DFT results

GeSiC2 [P-4m2] (-1% uniaxial deformation along [001]) was studied in PBEsol on HSE06 bands with spin–orbit coupling (remark: doubtful), where its electron mobility at 300 K (mean over directions) equals 1366 cm²/(V s), its electron mobility at 300 K (along the stress) equals 2045 cm²/(V s), its electron mobility at 300 K (across the stress, on average) equals 1027 cm²/(V s), its hole mobility at 300 K (mean over directions) equals 339.0 cm²/(V s), its hole mobility at 300 K (along the stress) equals 333.3 cm²/(V s) and its hole mobility at 300 K (across the stress, on average) equals 341.9 cm²/(V s).